Calculated properties

1. CdAg7 (Cmmm, no. 65), +1% equibiaxial strain in (010): PBEsol DOS near EF (about ±0.2 eV) 0.263 states/eV per atom, average in-plane normal stress (+ tensile, − compressive) 1.104 GPa